Compound & Space group & Case & Method & Calculated electronic band gap [eV] \\
\hline
Mo4Rh5Zn & P4/mmm & (101) surface, 5.4 Å film & HISS & 0.00 \\